DFT results

* Rb2PbGe (space group C2): r2SCAN+rVV10 density 4.72 g/cm³, E_compound − E_competing phases 23 meV atom⁻¹, cohesive energy 2.50 eV per atom
* ZrTiS3 (space group R-3), start: r²SCAN: G0W0@r2SCAN G0W0 electron lifetime at 2 eV 2.3 fs, electron inelastic mean free path λ at 2 eV in the G0W0 approximation 0.3 nm, G0W0 hole lifetime at 2 eV 12.3 fs, hole IMFP at 2 eV (G0W0) 4.8 nm, electron inelastic mean free path λ at 5 eV in the G0W0 approximation 0.4 nm
* Sr2Rh (space group I4/mcm), (110) surface: r2SCAN work function Φ 2.55 eV
* ZnAl2Te4 (space group I-42m), wavelength: 193: HSE06 n(193 nm, HSE06) 1.95, birefringence at 193 nm from the HSE06 band structure 0.102